DFT results

CsKSiH6 (F-43m), (110) surface, 11.4 Å film by PET-OMat-S (machine-learned potential) → E$_{surf}$ 0.1 J/m^2
Au$_4$Cu$_4$In(100) slab (I4/m, no. 87), 8.0 Å film by r²SCAN → E$_{surf}$ 0.9 J/m^2